DFT results

TiSiO₄ (#65), F_O (next to 1 Si and 2 Ti), with 25% fluorine by PBEsol (remark: doubtful) → total magnetization of the cell 0.400 μB, largest single-site spin moment (m_max) 0.234 μB
NiAs-type CrTe (P63/mmc), (10-10) surface, 7.1 Å film by PBEsol → largest single-site spin moment (m_max) 4.309 μB
MnP-type PtSi, (100)-oriented surface, 8.4 Å thick film by PBEsol → specific surface energy 1.76 J/m2
ordered WGe₀.₅Si₁.₅, slab cut parallel to the (010) plane, ~12 Å slab cut parallel to {110} of the tetragonal parent structure, with Pd occupying the outermost Ge sites by PBE → ⟨dNN⟩ 2.567 Å, geometric thickness (center to center of the outermost atoms) 9.969 Å, nearest-neighbor distance between a substituted site and the rest of the film 2.602 Å
MgAlSi₄ (#10) by r2SCAN (remark: doubtful) → electronic DOS in a window of about ±0.4 eV centered on the Fermi energy 0.221 states/eV per atom, ΔE_mix vs. R3̄m MgSi₂ and R3̄m AlSi₂ 11.89 meV per atom
Cu₂Al₃ (#164), In_Cu, 1 in every 12 substituted by PBEsol → ΔE_sub 2.57 eV
In₃PAs₂ (#119), (100)-oriented surface, 8.5 Å thick film by r2SCAN → valence band maximum below the vacuum level 5.22 eV
AlIn₂Ga₃Sb₆ (#21) by PBEsol → average nearest-neighbor distance around Al (CN = 6) 2.903 Å
NaBiS2 (R-3m), (11-20) surface, 4.0 Å film by r2SCAN → specific surface energy 0.30 J/m2
RhGe (#186) by PBE → lattice parameter a 3.728 Å, lattice constant c 6.879 Å, mass density 7.040 g/cm3, ⟨dNN⟩ 2.380 Å, shortest interatomic distance 2.380 Å [lab value: RhGe (orthorhombic, Pnma): density 9.7 g/cm³]
NiCu₂ (#71), (010)-oriented surface, 10.6 Å thick film by PBEsol → specific surface energy 2.18 J/m2
Hg₂Zn₃S₂Te₃ (#8) by SevenNet-l3i5+D3(BJ) (machine-learned potential) → volume per atom 27.3 Å³/atom
YScN₂ (#59) by PET-MAD-S 1.6 (machine-learned potential) → bulk modulus 163 GPa
ZrTiGeSi₃ (#5), (100)-oriented surface, 4.4 Å thick film by r2SCAN → electronic DOS in a window of about ±0.2 eV centered on the Fermi energy 0.424 states/eV per atom
GaAlAsSb (#156), (112̄0)-oriented surface, 8.4 Å thick film by GLLB-SC → calculated min. direct gap 2.282 eV
ZnSe, slab cut parallel to the (101̄0) plane, film thickness ~10 Å by HSE06 → electron affinity 3.40 eV